Computed values

Within DFT-PBEsol, a Mo atom occupying a Ti lattice site (Mo_{Ti}) in zirconium titanium tantalum nitride (ZrTiTa₂N₄) in Pmm2 (1 out of 4) is found to have an energy of substitution of 2.74 eV.

Within AM05, yttrium indium iridium oxide (YIn₃Ir₄O₁₄) in R-3m is found to have a density of electronic states g(E) within roughly 0.4 eV on either side of the Fermi level of 0.534 states/eV per atom and a largest local spin magnetic moment μ_spin of 0.002 Bohr magnetons.